DFT results

Within LDA, a neutral C vacancy in KMo2AgC2 (P-6m2) (24-atom cell) is found to have an electronic density of states near the Fermi level (within about 0.4 eV) of 0.681 states/eV per atom.
A Ga dopant on a Sn site (Ga$_\text{Sn}$) (next to 1 Ge and 3 Sn) in ordered Ge$_{0.25}$Sn$_{0.75}$ (P2/m, No. 10) (Ga doping level: 8.33%) was studied in LDA, where its electronic density of states near the Fermi level (within about 0.4 eV) equals 0.188 states/eV per atom.
Within GGA-PBE, a Cu dopant on a Fe site (Cu$_\text{Fe}$) (8-fold site) in Fe$_3$Co$_2$Ni (P4/mmm, No. 123) (doped with 8.33% copper and biaxially strained by -3% in the (001) plane) is found to have an electronic density of states near the Fermi level (within about 0.4 eV) of 0.954 states/eV per atom, a degree of spin polarisation around E$_F$ of -64.38 %, a net spin magnetization integrated over the cell of 46.51 μB and a largest local magnetic moment (spin contribution) of 2.763 μB.
Within GGA-PBE, ordered Zr$_{0.75}$Ti$_{1.25}$N (Amm2, No. 38) is found to have an electronic density of states near the Fermi level (within about 0.4 eV) of 0.540 states/eV per atom.
Within GGA-PBEsol, WGeSi (Amm2, No. 38) is found to have an electronic density of states near the Fermi level (within about 0.4 eV) of 0.200 states/eV per atom.
Within r²SCAN, Ti2Ni2PtSi (P21/m) is found to have an electronic density of states near the Fermi level (within about 0.4 eV) of 0.744 states/eV per atom.
Within LDA, a Bi dopant on a S site (Bi$_\text{S}$) (next to 3 Mo) in NbMoS$_4$ (P$\bar{6}$m2, No. 187) (Bi doping level: 25%) is found to have an electronic density of states near the Fermi level (within about 0.4 eV) of 0.614 states/eV per atom.
A neutral O vacancy (V$_\text{O}$) (next to 2 Ru) in Ba$_3$ZrRu$_2$O$_9$ (P6$_3$/mmc, No. 194) (30-site supercell) was studied in PW91, where its electronic density of states near the Fermi level (within about 0.4 eV) equals 0.463 states/eV per atom.